Computed values

[MS0] Mo2GaC in P-6m2 (remark: doubtful: the average over energy may be far from the value at the Fermi level itself, and can even change the other way): N(E) within ~0.2 eV of E_F = 0.537 states/eV per atom
[r2SCAN-L] BaPd3Ge in Imma, no. 74: N(E) within ~0.2 eV of E_F = 0.446 states/eV per atom
[PBEsol] PdAu3Ga6 in P3m1, no. 156, at 4 gigapascals: N(E) within ~0.2 eV of E_F = 0.300 states/eV per atom
[optB88-vdW] W2Co2NiRh in C2, no. 5, under biaxial strain of +0.8% in the (001) plane: N(E) within ~0.2 eV of E_F = 1.029 states/eV per atom
[PBEsol+SOC] NiAgGa4 in P4/mmm, -3% uniaxial strain along [001]: N(E) within ~0.2 eV of E_F = 0.334 states/eV per atom
[LDA] Ir4MgZnTi2 in I4/mmm, no. 139: N(E) within ~0.2 eV of E_F = 0.154 states/eV per atom
[r²SCAN] Zr5Se4 in I4/m, no. 87, uniaxially strained by +1% along [110]: N(E) within ~0.2 eV of E_F = 0.624 states/eV per atom, E_strain = 0.547 meV/atom, uniaxial stress σ (positive in tension) = 0.751 GPa
[r²SCAN] LaFeSi3 in I4mm, -3% uniaxial strain along [110]: N(E) within ~0.2 eV of E_F = 0.434 states/eV per atom, E_strain = 9.239 meV/atom, uniaxial stress σ (positive in tension) = -6.025 GPa
[r²SCAN] VPd5Si in P4/mmm, no. 123: N(E) within ~0.2 eV of E_F = 0.320 states/eV per atom, near-E_F spin polarization = 55.89 %, VRH shear modulus G = 76.68 GPa, E_Hill = 201.7 GPa, C11 = 264.9 GPa, C12 = 153.6 GPa
[HSE06] NbWMo6 in P4/mmm, no. 123: N(E) within ~0.2 eV of E_F = 0.360 states/eV per atom
[N12] TiSnTaS6 in P3m1, no. 156, uniaxially strained by -1% along [11-20]: N(E) within ~0.2 eV of E_F = 0.310 states/eV per atom
[MS2] SrCd3Ga2 in P6/mmm, on the lattice of SrAg3Ga2: N(E) within ~0.2 eV of E_F = 0.280 states/eV per atom
[r²SCAN] In2Al2NAs3 in Pmm2, no. 25, uniaxially strained by +1% along [001]: N(E) within ~0.2 eV of E_F = 0.021 states/eV per atom, E_strain = 0.370 meV/atom, uniaxial stress σ (positive in tension) = 0.621 GPa
[optB88-vdW] MnP-type palladium monosilicide in Pnma, no. 62, uniaxially strained by +2.25% along [010]: N(E) within ~0.2 eV of E_F = 0.232 states/eV per atom
[MS1] ordered Ge0.8Si0.2C in R3m, no. 160: N(E) within ~0.2 eV of E_F = 0.147 states/eV per atom
[PBEsol] Cu7Ag2 in P-31m, no. 162, under +4.5% shear between [0001] and [1-100]: N(E) within ~0.2 eV of E_F = 0.272 states/eV per atom, E_strain = 4.054 meV/atom, shear stress = 2.095 GPa
[r²SCAN] La3PdNi2 in P4/mmm, no. 123: N(E) within ~0.2 eV of E_F = 0.808 states/eV per atom, VRH shear modulus G = 15.13 GPa, E_Hill = 42.34 GPa, C11 = 111.2 GPa, C12 = 47.74 GPa, C13 = 49.29 GPa
[rev-vdW-DF2] NbPt2S4Se2 in C2/m: N(E) within ~0.2 eV of E_F = 0.523 states/eV per atom
[HSE12s] gray arsenic in R-3m, no. 166, at 1 gigapascals: N(E) within ~0.2 eV of E_F = 0.044 states/eV per atom
[HSE06] U2NiHgSn2 in P-6m2: N(E) within ~0.2 eV of E_F = 0.534 states/eV per atom, near-E_F spin polarization = 19.67 %, maximum local spin moment = 2.241 Bohr magnetons
[PBEsol] CrHfF6 in R-3, no. 148: N(E) within ~0.2 eV of E_F = 0.528 states/eV per atom, near-E_F spin polarization = 100 %, maximum local spin moment = 3.415 Bohr magnetons
[HISS] Ca2NiAu3Ga4 in P-4m2, no. 115, under biaxial strain of +1.2% in the (100) plane: N(E) within ~0.2 eV of E_F = 0.336 states/eV per atom, ⟨σ_∥⟩ (tension positive) = 1.119 GPa
[PBEsol] PrCuAl3 in I4mm, no. 107: N(E) within ~0.2 eV of E_F = 1.817 states/eV per atom, near-E_F spin polarization = 82.32 %, maximum local spin moment = 2.014 Bohr magnetons
[HSE06] CuMo8 in I4/mmm, no. 139, in the unit cell of TiMo8: N(E) within ~0.2 eV of E_F = 0.597 states/eV per atom
[r²SCAN] ZrW2Se4Te2 in P3m1, no. 156: N(E) within ~0.2 eV of E_F = 0.387 states/eV per atom
[LDA] Sc4As2SbSe in P2/m, +3.6% biaxial strain in the (001) plane: N(E) within ~0.2 eV of E_F = 0.342 states/eV per atom
[HISS+SOC] ZrNiGa in P63/mmc, no. 194: N(E) within ~0.2 eV of E_F = 0.571 states/eV per atom
[LDA] Mn6O in P-31m, no. 162, uniaxially strained by -1.5% along [11-20]: N(E) within ~0.2 eV of E_F = 1.148 states/eV per atom
[r²SCAN] CsMnOSe in P4/nmm (remark: not the ground state): N(E) within ~0.2 eV of E_F = 0.851 states/eV per atom, near-E_F spin polarization = 99.79 %, maximum local spin moment = 4.183 Bohr magnetons
[rSCAN] NbSiSe in P4/nmm, no. 129, (001)-plane biaxial strain: +1.6%, cell clamped out of plane: N(E) within ~0.2 eV of E_F = 0.390 states/eV per atom
[r2SCAN+rVV10] CrAs2Se6 in R3, no. 146: N(E) within ~0.2 eV of E_F = 0.582 states/eV per atom, maximum local spin moment = 2.946 Bohr magnetons
[PBEsol] TiVCr in Imma, no. 74, in the unit cell of TiTaCr: N(E) within ~0.2 eV of E_F = 1.188 states/eV per atom, VRH shear modulus G = 40.60 GPa, E_Hill = 109.8 GPa, Voigt-Reuss-Hill Poisson ratio ν_VRH = 0.352, longitudinal sound velocity v_l (polycrystalline) = 5.627 km s⁻¹, transverse elastic wave velocity in the polycrystal = 2.691 km s⁻¹